Computed values

At the ωB97X-D3(BJ) level, the vapor-phase conversion of MoCl₄ to Mo(N(CH₃)₂)Cl₃ by protonolysis with HN(CH₃)₂ (byproduct HCl) shows a new Mo–N bond length in the first product of 1.86 Å, a MBO of the newly formed Mo–N bond in product 1 of 1.20, a Hirshfeld charge of Mo in the first product of 0.61 e, an interatomic distance R(H-Cl) of the newly created bond in the second product of 1.28 Å and a Mayer's bond order for the new hydrogen-chlorine bond in the second-listed product of 0.99. At the ωB97X-D3(BJ) level, the gas-phase reaction MoO2Br2 + Si(NH2)(OSiH3)3 → MoO2(NH2)Br + SiBr(OSiH3)3 (second reactant: a molecular model of an amino group on oxide; surface modeled: silicon oxynitride) shows a new Mo–N bond length in the first product of 1.91 Å, a MBO of the newly formed Mo–N bond in product 1 of 1.11, a Hirshfeld charge of Mo in the first product of 0.88 e, an interatomic distance R(Si-Br) of the newly created bond in the second product of 2.22 Å, a Mayer's bond order for the new silicon-bromine bond in the second-listed product of 1.08 and a Hirshfeld charge q(Si) at the reaction site of product 2 of 0.55 e. At the ωB97X-D3(BJ) level, gaseous Mo(NtBu)2Me (name: bis(tert-butylimido)(methyl)molybdenum) shows a distance from central Mo to ligand N of 1.724 Å, a distance from central Mo to ligand C of 2.130 Å, a carbon–molybdenum–nitrogen angle of 109 degrees and an angle N-Mo-N of 114 degrees. According to ωB97X-D3(BJ), the product complex of the gas-phase ligand exchange Mo(N(CH3)2)4 + SiH2Cl2 → Mo(N(CH3)2)3Cl + SiH2ClN(CH3)2 (2S+1 = 1) has an interatomic distance R(Mo-N) for the bond cleaved during the reaction of 2.34 Å, a Mayer bond index of the Mo-N bond that the reaction cleaves of 0.35, an interatomic distance R(Si-Cl) for the bond cleaved during the reaction of 4.70 Å, a Mayer bond index of the Si-Cl bond that the reaction cleaves of 0.00, a Mo-Cl bond distance (bond that forms during the reaction) of 2.33 Å and a MBO of the Mo–Cl bond that forms in the reaction of 1.01. At the ωB97X-D3(BJ) level, the product complex of the gas-phase reaction Mo(N(CH3)2)4 + SiH3NHSiH3 → Mo(N(SiH3)2)(N(CH3)2)3 + HN(CH3)2 (singlet; second reactant: a molecular model of an imide bridge; surface modeled: silicon nitride) shows an interatomic distance R(Mo-N) for the bond cleaved during the reaction of 2.49 Å, a Mayer bond index of the Mo-N bond that the reaction cleaves of 0.25, an interatomic distance R(H-N) for the bond cleaved during the reaction of 2.83 Å, a Mayer bond index of the H-N bond that the reaction cleaves of 0.00, a Mo-N bond distance (bond that forms during the reaction) of 2.02 Å and a MBO of the Mo–N bond that forms in the reaction of 0.70. At the ωB97X-D3(BJ) level, gaseous Mo(Me-amd)⁺ (quintet, cation of: (N,N'-dimethylacetamidinato)molybdenum) shows a distance from central Mo to ligand N of 2.040 Å and an angle N-Mo-N of 65 degrees. At the ωB97X-D3(BJ) level, gaseous Mo(NH2)3 (name: triamidomolybdenum) shows a distance from central Mo to ligand N of 1.959 Å and an angle N-Mo-N of 120 degrees. According to ωB97X-D3(BJ), the gas-phase reaction MoF6 + cyclo[NHSiH2NHSiH2] → Mo(cyclo[NSiH2NHSiH2])F5 + HF (second reactant: a molecular model of a silazane ring of two Si; surface modeled: silicon nitride) has a new Mo–N bond length in the first product of 1.85 Å, a MBO of the newly formed Mo–N bond in product 1 of 1.27, a Hirshfeld charge of Mo in the first product of 1.07 e, an interatomic distance R(H-F) of the newly created bond in the second product of 0.93 Å and a Mayer's bond order for the new hydrogen-fluorine bond in the second-listed product of 0.97.